First-principles data

When the reaction Ir(MeCp)(chd)* → Ir(cyclo[CH2CHCHCHCHCH])(MeCp)* + H* on Ir(211) precovered with 7.7 CO per nm² (1.82 nm² cell, chd: 1,3-cyclohexadiene) is calculated with optB88-vdW//rev-vdW-DF2 (remark: the same calculation in rev-vdW-DF2 missed its lab check on clean surfaces' barriers; any barrier to entering the layer is left out), the ETS − E(gas-phase reactant) is -1.53 eV.
When the reaction HCOOH* → HCO* + OH* on Ru(0001) precovered with 1.3 dmbd per nm² (1.59 nm² cell, dmbd: 2,3-dimethylbutadiene) is calculated with RPBE//rev-vdW-DF2 (remark: any barrier to entering the layer is left out), the ETS − E(gas-phase reactant) is 0.43 eV.
We ran optB88-vdW//rev-vdW-DF2 on CH₃CH₂OH* → CH₃CHOH* + H* on acac-precovered Mo(110) (2.3 acac/nm²) (1.75 nm² cell, acac: acetylacetonate) (remark: the same calculation in rev-vdW-DF2 missed its lab check on clean surfaces' barriers; the layer has a lower arrangement that the search missed; any barrier to entering the layer is left out) and found that its ETS − E(gas-phase reactant) is 0.24 eV.
When the reaction Rh(cod)(Cp)* → Rh(Cp)* + cod* on Rh(211) precovered with 7.3 CO per nm² (1.78 nm² cell, cod: 1,5-cyclooctadiene) is calculated with r2SCAN+rVV10//rev-vdW-DF2 (remark: the same calculation in rev-vdW-DF2 missed its lab check on clean surfaces' barriers; the barrier may be far too high, as the path may not begin at the reactant's lowest pose; DFT didn't follow the whole path; the slab's lower magnetic state isn't used), the ETS − E(gas-phase reactant) is -1.64 eV.